Computed values

PBEsol on HSE06 geometries predicts that the Ga_Al–Hᵢ center in α-aluminum(III) oxide [#167] (charge 0, spin 1/2, about C3 symmetry, nucleus: Al with 6 O at 1.85 to 1.98 Å, 3.67 Å from the atom with the most spin, mean of 3 alike, the higher in isotropic coupling's size of 2 such) (remark: this charge is never the stable one) has a quadrupole coupling eQVzz/h of ²⁷Al of 2.08 MHz and a net spin on the atom (in its Voronoi cell) of 0.003 electrons. DD-PBE0 on HSE06 geometries predicts that Tc_Al in aluminium nitride (AlN) (charge -2, spin 2, about Cs symmetry, nucleus: Al with 4 N at 1.82 to 1.91 Å, 3.01 Å from the atom with the most spin, mean of 2 alike) has a quadrupole coupling eQVzz/h of ²⁷Al of -5.78 MHz and a net spin on the atom (in its Voronoi cell) of 0.026 electrons.